With r²SCAN+rVV10, we obtain for a single Fe adatom at a B step (with a triangular microfacet) of Pt(111) (remark: this method missed its lab check on barriers; the slab's magnetism may be an artefact) an upper-terrace surface diffusion activation energy, hop mechanism of 0.253 eV, a hop barrier for an adatom attached at the step's foot, moving along the step of 0.435 eV, an E_a for step descent by hopping (initial state at the upper step edge) of 0.671 eV, an ES barrier for descent by hopping, E_saddle(step) − E_saddle(terrace) of 0.507 eV, a step-descent barrier by exchange, from the upper step edge of 0.396 eV and an additional step-edge barrier for exchange descent, taken as descent saddle energy minus terrace saddle energy of 0.233 eV.